Simulation summary

Compound & Case & Functional & Remark & Initial-state average ICOHP of the back bonds to Al left unbroken, for surface Al that gains 1 added O neighbors [eV] & Mean ICOHP per intact Al–Al back bond in the modified surface, surface Al carrying 1 added O [eV] \\
\hline
clean Al(100) surface after uptake of 25.1 O atoms/nm² & 1.27 nm² cell & r²SCAN+rVV10 & a rebuilt layer, which a real surface needn't reach; from a provisional projection & -1.68 & -1.48 \\